Task: estimate the HISS result for Rb2TeBr4I2 in No. 87.
Answer: computed band gap 2.57 eV

Q: What does r²SCAN give for Zr4AlC2As in P-6m2?
A: The mean atomic volume is 17.0 Å³ per atom.

Q: What does GGA-PBEsol give for Sc3InAl2N6 in No. 156?
A: The lowest q = 0 optical phonon frequency ν_opt (minus sign if imaginary) is 92.50 1/cm, the average high-frequency dielectric constant is 9.111, the average κL at 300 K is 8.921 W/m-K, the phonon thermal conductivity perpendicular to the c-axis at 300 K is 10.01 W/m-K, the directionally averaged lattice thermal conductivity at 300 K without isotope scattering is 8.928 W/m-K and the isotropically averaged refractive index n(λ → ∞) is 3.018.

Task: estimate the rVV10 result for Ga7AlS8 in No. 156 (remark: without LO-TO splitting).
Answer: maximum zone-center phonon frequency (no LO-TO splitting) 436 1/cm

Q: What does PET-MAD-S 1.6 (machine-learned potential) give for V5Pd in Cmmm?
A: The E_f is -0.07 eV per atom.

Task: estimate the GGA-PBEsol result for Ba4AgZn in No. 123.
Answer: E_f -0.13 eV per atom

Task: estimate the r2SCAN+D4 result for Ba2CaZnO4 in No. 65.
Answer: average high-frequency dielectric constant 4.215 and isotropically averaged refractive index n(λ → ∞) 2.053

Q: What does r²SCAN give for Na2AlGaS4 in No. 82?
A: The E_f is -1.30 eV per atom.

Q: What does HSE give for Ga2Al2N3As in No. 156?
A: The near-Fermi-level density of states (DOS, window half-width ≈ 0.2 eV) is 0.062 states/eV per atom.

Task: estimate the HSE result for BaMgAg in No. 129 (remark: without LO-TO splitting).
Answer: maximum zone-center phonon frequency (no LO-TO splitting) 190 1/cm

Q: What does HSE give for CdNb2O6 in No. 12?
A: The lowest q = 0 optical phonon frequency ν_opt (minus sign if imaginary) is 85.00 1/cm.

Task: estimate the SG4 result for orthorhombic LaTaO4 (ε_biax = +3% in the (100) plane).
Answer: computed band gap 3.52 eV

Task: estimate the HSE result for Pt2AuIn in No. 123.
Answer: computed band gap 0.00 eV

Task: estimate the GGA-PBEsol result for In2SnSe5 in P1.
Answer: electron effective mass 0.14 m₀

Q: What does HSEsol give for YO2 in P-1?
A: The near-Fermi-level density of states (DOS, window half-width ≈ 0.2 eV) is 0.172 states/eV per atom.

Task: estimate the GGA-PBEsol result for Hf3Pd3Cu2AuIn3 in No. 44.
Answer: near-Fermi-level density of states (DOS, window half-width ≈ 0.4 eV) 0.407 states/eV per atom, maximum zone-centre phonon frequency ω_max of the modelled cell 174.5 1/cm and E_mix (ref. HfPdCuIn and HfPdAuIn, both F-43m) 5.722 meV atom⁻¹

Task: estimate the r²SCAN result for InGa3P2Sb2 in No. 160 (strained +1.5% in shear between [11-20] and [1-100]).
Answer: lowest q = 0 optical phonon frequency ν_opt (minus sign if imaginary) 31.66 1/cm

Q: What does r2SCAN+D3(BJ) give for MgAlGaSnAs4 in I-4?
A: The computed Eg^dir is 1.223 eV.

Q: What does N12 give for IrIn2 in No. 225?
A: The elastic tensor component C44 is 39.29 GPa, the Poisson's ratio from the Hill-averaged bulk and shear moduli is 0.354, the longitudinal sound speed in the polycrystalline material is 3.861 km/s, the transverse acoustic velocity vT in polycrystalline form is 1.834 km/s and the Debye temperature from elastic constants is 222.2 K.

Q: What does r²SCAN give for BaNb2O6 in No. 55?
A: The electron effective mass is 1.00 m₀.

Q: What does BLYP give for Ca4SbTe2Cl in No. 139 (remark: doubtful: it includes the strain energy of another functional's geometry)?
A: The E_f is -1.68 eV per atom.

Task: estimate the HSE06+BSE result for K2CaCl4 in No. 12 (+2% biaxial strain in (010), no Poisson relaxation).
Answer: binding energy of the first direct exciton 1.036 eV, lowest bright exciton energy 5.329 eV and real part of the complex refractive index at 589 nm with excitonic effects 1.740

Task: estimate the r²SCAN result for Ba2HfZrO6 in No. 225.
Answer: mean atomic volume 14.7 Å³ per atom

Task: estimate the HSE result for YInSiGeO7 in P1.
Answer: average distance from Si to its 4 nearest neighbors 1.635 Å

Task: estimate the r2SCAN+D3(BJ) result for Ra4As3PH4 in No. 160.
Answer: electron effective mass 0.46 m₀

Q: What does PET-OMat-S (machine-learned potential) give for TiNiAl2 in No. 63?
A: The incompressibility is 130 GPa.

Q: What does HISS+SOC give for Si3Ge3N8 in No. 166?
A: The elastic tensor component C13 is 105.0 GPa, the elastic tensor component C33 is 756.9 GPa, the elastic tensor component C44 is 213.8 GPa, the Poisson's ratio from the Hill-averaged bulk and shear moduli is 0.197, the empirical-model Hv is 36.56 GPa and the longitudinal sound speed in the polycrystalline material is 10.72 km/s.

Task: estimate the OFR2 result for RuRh3Al4 in No. 47.
Answer: mean atomic volume 13.1 Å³ per atom

Q: What does r²SCAN give for HfCoNiSi3 in R3m?
A: The near-Fermi-level density of states (DOS, window half-width ≈ 0.2 eV) is 0.314 states/eV per atom.

Task: estimate the GGA-PBEsol result for Ta3Mo5 in No. 115.
Answer: elastic tensor component C33 437.4 GPa, elastic tensor component C44 89.48 GPa, Poisson's ratio from the Hill-averaged bulk and shear moduli 0.320, longitudinal sound speed in the polycrystalline material 5.472 km/s, transverse acoustic velocity vT in polycrystalline form 2.815 km/s and Debye temperature from elastic constants 371.9 K

Q: What does HSE06+D3 give for ZrMoWO8 in No. 156 (remark: doubtful: two programs disagree under rVV10)?
A: The mean atomic volume is 16.7 Å³ per atom.

Task: estimate the HSE result for Na2SnTeO6 in No. 146 (uniaxial strain ε = -2% along [0001]).
Answer: computed band gap 4.43 eV